DFT results

With DFT-HSE06, we obtain for Au1 Ni4 Ti1 (space group No. 216) (remark: doubtful: it includes the strain energy of another functional's geometry) an E$_f$ of -0.21 eV atom⁻¹. Calculations on ordered HgSe$_{0.5}$Te$_{0.5}$ (space group No. 156) with DFT-r2SCAN yield an E$_f$ of -0.20 eV atom⁻¹. Calculations on Hf3SnO8 (space group Cmmm) with SevenNet-0 (machine-learned potential) yield an E$_f$ of -2.98 eV atom⁻¹. With DFT-r2SCAN, we obtain for Co1 Cu1 In2 Ni2 (space group No. 156) (remark: doubtful: it includes the strain energy of another functional's geometry) an E$_f$ of 0.02 eV atom⁻¹. With DFT-HSE06, we obtain for Ba1 Se3 Ti1 (space group No. 140) (remark: doubtful: it includes the strain energy of another functional's geometry) an E$_f$ of -1.61 eV atom⁻¹. Calculations on Ag1 In2 Sb1 (space group No. 123) with DFT-HSE06 yield an E$_f$ of 0.09 eV atom⁻¹. With DFT-PBEsol, we obtain for Al6 Co4 Ir1 Ni1 (space group No. 99) an E$_f$ of -0.67 eV atom⁻¹. With SevenNet-0 (machine-learned potential), we obtain for Au1 Gd1 O1 S1 (space group No. 67) an E$_f$ of -1.93 eV atom⁻¹. With PET-OMat-S (machine-learned potential), we obtain for Ge1 Ti1 (space group No. 198) an E$_f$ of -0.49 eV atom⁻¹. With DFT-HSE06, we obtain for BaZnPbGa2 (space group Imm2) an E$_f$ of -0.38 eV atom⁻¹. Calculations on Ir5 Pd1 (space group No. 123) with DFT-HSE06 yield an E$_f$ of 0.07 eV atom⁻¹. Calculations on Au2 Cu1 Ge4 (space group No. 166) with WC (remark: doubtful: it includes the strain energy of another functional's geometry) yield an E$_f$ of 0.12 eV atom⁻¹.